{"formula": "V-doped SiGe (F-43m, 3.7×10²⁰ cm⁻³, 1.56% of Ge sites substituted)", "case": "ordered alloy supercell, periodic charge-neutral doping, pristine r2SCAN lattice constants, SOC not included", "xc": "LAK on r2SCAN geometries", "remark": "not checked against measurements", "mean position of the minority-spin V d resonance in the conduction band with respect to the valence band top [eV]": 2.13, "E_min − E_VBM of the minority-spin V d level in the conduction band [eV]": 1.73, "upper edge of the minority-spin V d resonance in the conduction band relative to the VBM [eV]": 2.53, "occupancy of the minority-spin V d resonance in the conduction band [%]": 0.0, "share on V of the minority-spin V d level in the conduction band [%]": 31}